When YCoGe2 (space group Cmcm) ((010) top surface, current in that plane and perpendicular to [001], single crystal with fully diffuse surfaces) is calculated with r2SCAN + a Boltzmann size-effect model (remark: not checked against measurements; its bulk resistivity comes from a calculation that missed its lab check), the thin-film resistivity at 295 K (5 nm thick) is 23.9 μΩ cm, the thin-film resistivity at 295 K (10 nm thick) is 20.5 μΩ cm and the thin-film resistivity at 295 K (20 nm thick) is 18.7 μΩ cm.